Calculated properties

| Compound | Symmetry | Case | Theory | Result | experimental value |
|---|---|---|---|---|---|
| Cu$_{2}$MgSiSe$_{2}$Te$_{2}$ | Fmm2, #42 | - | HSE | density 4.919 g/cm³; mean distance to the nearest neighbour 2.441 Å; lattice constant a 8.345 Å; lattice constant b 8.442 Å; lattice constant c 11.36 Å; mean distance from the Mg site to its 4 nearest neighbours 2.713 Å | - |
| Mg$_{2}$IrCuN$_{2}$ | Pmmm, #47 | - | r²SCAN | density 6.856 g/cm³; mean distance to the nearest neighbour 1.989 Å; lattice constant a 3.627 Å; lattice constant b 3.649 Å; lattice constant c 6.082 Å; mean distance from the Mg site to its 4 nearest neighbours 2.371 Å | - |
| PoTeCl$_{2}$ | C2/m, #12 | - | r²SCAN+D3(BJ) | density 5.731 g/cm³; mean distance to the nearest neighbour 2.745 Å; lattice constant a 13.41 Å; lattice constant b 4.158 Å; lattice constant c 10.38 Å; β of the conventional cell 125.3 ° | - |
| RbSbF6 | Fm-3m | - | HSE | density 2.553 g/cm³; mean distance to the nearest neighbour 2.011 Å; lattice constant a 9.420 Å | - |
| Sc$_{3}$BrCl$_{2}$I$_{6}$ | Cm, #8 | - | r²SCAN+D3(BJ) | density 3.440 g/cm³; mean distance to the nearest neighbour 2.526 Å; lattice constant a 13.82 Å; lattice constant b 13.22 Å; lattice constant c 6.114 Å; β of the conventional cell 115.2 ° | - |
| CsNaAg2Se2 | P-3m1 | - | HSE | density 5.394 g/cm³; mean distance to the nearest neighbour 2.908 Å; lattice constant a 4.577 Å; lattice constant c 8.984 Å; mean distance from the Cs site to its 12 nearest neighbours 3.815 Å | - |
| BaCa$_{2}$SrTaNbO$_{9}$ | P3m1, #156 | - | r²SCAN | density 5.111 g/cm³; mean distance to the nearest neighbour 2.097 Å; lattice constant a 5.788 Å; lattice constant c 8.098 Å; mean distance from Ba to its 9 nearest neighbours 2.871 Å; mean distance from Ca to its 9 nearest neighbours 2.766 Å | - |
| HgCdC4N4S4 | I-4 | -1.5% uniaxial strain along [100] | r²SCAN | density 3.171 g/cm³; mean distance to the nearest neighbour 1.475 Å; shortest distance from N to its first shell of neighbours 1.166 Å; longest distance from N to its first shell of neighbours 1.166 Å; mean transverse strain 0.585 % | unstrained HgCdC4N4S4 (I-4): density = 3.3 g/cm³ (single crystal, measured density) |